Calculated properties

## Ag2TaW [Imm2], at 6 GPa
GGA-PBEsol results
cell parameter a: 2.996 Å
b-axis lattice constant: 4.815 Å
lattice parameter c: 9.093 Å
density: 14.70 g/cm3
mean distance to the closest neighbouring atom: 2.656 Å
minimum first-shell coordination distance d_min of Ag: 2.717 Å

## In4SbP3 [P-43m], +2.4% biaxial strain in the (001) plane
LDA results
lowest zone-centre optic mode frequency (negative when imaginary): 54.62 cm⁻¹